DFT results

Q: What does r²SCAN give for an N vacancy in a stack of amorphous HfO2 sandwiched between TaN(001) electrodes (in the electrode's outer plane at interface 1, at a site bonded to 1 Hf + 5 Ta, 8.0×10¹³ per cm²) (remark: one site in one model)?
A: The minimum Ta–Ta separation across the vacancy is 2.88 Å.

Q: What does r²SCAN give for the N vacancy in TaN(001)/a-SiO2/TaN(001) with Δn_O = +4.0 nm⁻² (4.4 Å inside the electrode from interface 1, at a site bonded to 6 Ta, 8.0×10¹³ per cm²) (remark: one site in one model)?
A: The minimum Ta–Ta separation across the vacancy is 2.84 Å.